{"compound": "Zr3Zn3C", "space_group": "#227", "method": "r2SCAN", "density of states at the Fermi energy [per eV per atom]": 0.70}